Simulation summary

1. Hf2MoVN2 (hafnium molybdenum vanadium nitride) (space group Pm, no. 6): PBEsol+DMFT highest long-lived on-site d-electron moment in the paramagnetic (PM) phase 0.307 μB, maximum equal-time d-shell moment 1.836 μB, effective mass enhancement 1.225
2. TiRuCoP2 (titanium ruthenium cobalt phosphide) (space group I-4m2, no. 119), with the lattice vectors of ScRuCoP2: PBEsol+DMFT highest long-lived on-site d-electron moment in the paramagnetic (PM) phase 0.245 μB, maximum equal-time d-shell moment 1.663 μB, effective mass enhancement 1.301
3. 2H-CuAlO2 (space group P63/mmc), -3.6% biaxial strain in the (11-20) plane: PBEsol+DMFT highest long-lived on-site d-electron moment in the paramagnetic (PM) phase 0.006 μB, maximum equal-time d-shell moment 0.388 μB
4. WC-type NbN: PBEsol+DMFT highest long-lived on-site d-electron moment in the paramagnetic (PM) phase 0.042 μB, maximum equal-time d-shell moment 1.568 μB
5. intermetallic CoCuAl2 (space group Cmme, no. 67), with the lattice vectors of IrCuAl2: PBEsol+DMFT highest long-lived on-site d-electron moment in the paramagnetic (PM) phase 0.061 μB, maximum equal-time d-shell moment 1.357 μB, effective mass enhancement 1.255
6. Ni2SnSb (nickel tin antimonide) (space group P-6m2, no. 187): PBEsol+DMFT highest long-lived on-site d-electron moment in the paramagnetic (PM) phase 0.058 μB, maximum equal-time d-shell moment 0.963 μB, effective mass enhancement 1.234
7. TaTiN2 (tantalum titanium nitride) (space group Pmc2_1, no. 26): PBEsol+DMFT highest long-lived on-site d-electron moment in the paramagnetic (PM) phase 0.057 μB, maximum equal-time d-shell moment 1.393 μB, effective mass enhancement 1.049
8. A15 V3Si (space group Pm-3n), -3% uniaxial strain along [110]: PBEsol+DMFT highest long-lived on-site d-electron moment in the paramagnetic (PM) phase 0.269 μB, maximum equal-time d-shell moment 1.871 μB, effective mass enhancement 1.280
9. MnCu2SiSe4 (space group I-42m, no. 121), with the lattice vectors of Cu2CdSiSe4: PBEsol+DMFT highest long-lived on-site d-electron moment in the paramagnetic (PM) phase 4.836 μB, maximum equal-time d-shell moment 4.853 μB
10. SrMnIrAs2 (strontium manganese iridium arsenide) (space group F222, no. 22): PBEsol+DMFT highest long-lived on-site d-electron moment in the paramagnetic (PM) phase 2.402 μB, maximum equal-time d-shell moment 2.893 μB
11. intermetallic LaTi5Al4 (space group P4/mmm, no. 123), with the lattice vectors of LaSc5Al4: PBEsol+DMFT highest long-lived on-site d-electron moment in the paramagnetic (PM) phase 0.743 μB, maximum equal-time d-shell moment 1.786 μB, effective mass enhancement 1.508
12. SnVTe4 (tin vanadium telluride) (space group P-6m2, no. 187): PBEsol+DMFT highest long-lived on-site d-electron moment in the paramagnetic (PM) phase 0.851 μB, maximum equal-time d-shell moment 2.022 μB, effective mass enhancement 1.536
13. intermetallic TaNiCo4 (space group F-43m, no. 216): PBEsol+DMFT highest long-lived on-site d-electron moment in the paramagnetic (PM) phase 0.484 μB, maximum equal-time d-shell moment 1.508 μB, effective mass enhancement 1.839
14. NbAs (niobium arsenide) (space group I4_1md, no. 109): PBEsol+DMFT highest long-lived on-site d-electron moment in the paramagnetic (PM) phase 0.049 μB, maximum equal-time d-shell moment 1.731 μB
15. ordered Ni2Ge0.5Si0.5 (space group P4/mmm, no. 123): PBEsol+DMFT highest long-lived on-site d-electron moment in the paramagnetic (PM) phase 0.034 μB, maximum equal-time d-shell moment 0.986 μB, effective mass enhancement 1.220
16. intermetallic V2W (space group Fmmm, no. 69): PBEsol+DMFT highest long-lived on-site d-electron moment in the paramagnetic (PM) phase 0.200 μB, maximum equal-time d-shell moment 1.848 μB, effective mass enhancement 1.215
17. FeN4 (iron nitride) (space group P-1, no. 2), -3% biaxial (001) strain at constant perpendicular cell length: PBEsol+DMFT highest long-lived on-site d-electron moment in the paramagnetic (PM) phase 0.193 μB, maximum equal-time d-shell moment 1.322 μB, effective mass enhancement 1.352
18. SnMnCu2TeSe3 (space group Cm, no. 8): PBEsol+DMFT highest long-lived on-site d-electron moment in the paramagnetic (PM) phase 4.409 μB, maximum equal-time d-shell moment 4.457 μB
19. intermetallic LaRu2Zn3 (space group P6/mmm, no. 191): PBEsol+DMFT highest long-lived on-site d-electron moment in the paramagnetic (PM) phase 0.200 μB, maximum equal-time d-shell moment 1.459 μB, effective mass enhancement 1.205
20. stannite SnCoAg2S4, (100) in-plane biaxial strain of +0.8%: PBEsol+DMFT highest long-lived on-site d-electron moment in the paramagnetic (PM) phase 2.838 μB, maximum equal-time d-shell moment 2.878 μB
21. intermetallic MoIr5 (space group Cmmm, no. 65), 4 GPa: PBEsol+DMFT highest long-lived on-site d-electron moment in the paramagnetic (PM) phase 0.105 μB, maximum equal-time d-shell moment 1.746 μB, effective mass enhancement 1.024
22. CuO (copper oxide) (space group P4_2/mmc, no. 131), +4.5% biaxial (100) strain at constant perpendicular cell length: PBEsol+DMFT highest long-lived on-site d-electron moment in the paramagnetic (PM) phase 0.872 μB, maximum equal-time d-shell moment 0.955 μB
23. HfTiVSi6 (hafnium titanium vanadium silicide) (space group Cm, no. 8): PBEsol+DMFT highest long-lived on-site d-electron moment in the paramagnetic (PM) phase 0.200 μB, maximum equal-time d-shell moment 1.870 μB, effective mass enhancement 1.119
24. PdAg2Br6 (palladium silver bromide) (space group P-31m, no. 162): PBEsol+DMFT highest long-lived on-site d-electron moment in the paramagnetic (PM) phase 0.040 μB, maximum equal-time d-shell moment 0.953 μB